Computed values

r2SCAN predicts that interstitial Cr in α-Al2O3 (R-3c) has a minimum Cr–O interatomic distance in charge state +2 of 1.98 Å, a minimum Cr–O interatomic distance in charge state +1 of 2.04 Å and a minimum Cr–O interatomic distance in charge state 0 of 2.11 Å. rev-vdW-DF2//r²SCAN+rVV10 predicts that AlMe2Cl adsorbed on amorphous Si3N4 with 4.3 F and 4.3 NH per nm² (undissociated, 0.86 molecules/nm²) (remark: not checked against measurements; one small patch, and a learned potential made the glass; counts from the monomer, though the vapour can be largely dimers; the surface is metastable, as it has a lower form) has a ΔE_ads (negative means binding) of -1.15 eV.